Computed values

| Formula | Space group | Method | Net moment [μB/atom] |
|---|---|---|---|
| monoclinic HfTi5N6 | C2/m | r²SCAN | 0.00 |